Computed values

elementary step Al(N(CH₃)₂)2* + Ta(CH₃)₃Cl₂* → Al(N(CH₃)₂)2Cl* + Ta(CH₃)₃Cl* over Al₃Ta(110) with Al termination by rev-vdW-DF2 (remark: the program warned about an electronic state) => length of the breaking Ta-Cl bond in the transition state 3.17 Å, Al-Cl bond length in the transition state (forming bond) 3.75 Å, ν_imag of the transition state (magnitude, slab frozen) 74 cm⁻¹, ΔZPE‡ (forward) 0.08 eV
W–O bond cleavage in WO₂(OH)-OWO₂OH (a cluster model of WO₃) by Cl⁻ in aqueous solution, 3 extra explicit H2O, [etchant] = 1 M, incoming ligand coordinates to the metal first by r2SCAN-D4/SMD//B3LYP-D4 (remark: this method missed its lab check; the metal has fewer neighbors than in many solids, so may react far more easily than its film; the metal may hold too few waters; ωB97M-V's barriers on metals are below measured ones; forms with a further bridge, which can be much lower, were left out) => ΔG‡ at 25 °C (maximum rise in G from the reactants or any prior minimum) 38.1 kJ mol⁻¹, log10 of the Eyring rate constant per bond (s⁻¹) at 25 °C and 1 M etchant 6.1